Computed values

## MgPb₂S₂Se (space group Immm, orthorhombic)
PBE results
transverse sound velocity vt of the polycrystalline aggregate: 1.820 km/s
θD from the mean sound velocity: 207.8 K